{"compound": "NiAl", "space_group": "Pm-3m", "system": "Cl-O pair (Cl on Ni's site and O off-centre on a vacant Ni site), CsCl type structure, 108-site supercell, 3.03 Å apart, on lattice sites 2.86 Å apart, sharing no host neighbours, O beside 4 Al and 1 Ni", "method": "DFT-r2SCAN", "closest O-Al contact [Å]": 1.98, "distance of the oxygen atom from its nominal lattice position [Å]": 1.11}